Calculated properties

GaN, Be–Mn defect pair (Be$_{Ga}$–Mn$_{Ga}$), charge -1, spin 2, about Cs symmetry, nucleus: Ga with 4 N at 1.95 to 1.96 Å, 3.18 Å from the atom with the most spin by HSE06 (remark: the isotropic part lacks core polarization) -> principal ⁶⁹Ga hyperfine value (smallest in size) 8.82 MHz, principal ⁶⁹Ga hyperfine value (middle in size) 9.39 MHz, principal ⁶⁹Ga hyperfine value (largest in size) 11.3 MHz
β-Ga$_{2}$O$_{3}$ in #12, Ge–Zn defect pair (Ge$_{Ga}$–Zn$_{Ga}$), charge +1, spin 1/2, on the Ga site with 4 O at a mean 1.84 Å and the Ga site with 4 O at a mean 1.84 Å, about C1 symmetry, nucleus: Ga with 4 O at 1.83 to 1.87 Å, 3.27 Å from the atom with the most spin by HSE06 (remark: the isotropic part lacks core polarization) -> principal ⁶⁹Ga hyperfine value (smallest in size) -26.7 MHz, principal ⁶⁹Ga hyperfine value (middle in size) -27.8 MHz, principal ⁶⁹Ga hyperfine value (largest in size) -28.5 MHz